Computed values

intermetallic V4Al (I4/mmm, No. 139) | DFT (r2SCAN) | mean atomic volume: 14.1 A^3/atom
ZrTiAl (P63/mmc) | PBEsol, harmonic | softest optical mode frequency at q = 0 in GGA-PBEsol (negative if unstable): 127 cm⁻¹ | highest Γ-point phonon frequency without LO-TO splitting (PBEsol): 332 cm⁻¹ | PBEsol-calculated frequency of the lowest-lying cell-doubling phonon (negative for an unstable mode): 70 cm⁻¹ | PBEsol minimum phonon frequency ω_min (negative if imaginary, otherwise set to 0): 0 cm⁻¹ | maximum phonon frequency (PBEsol): 340 cm⁻¹ | PBEsol mean phonon frequency ⟨ω⟩: 204 cm⁻¹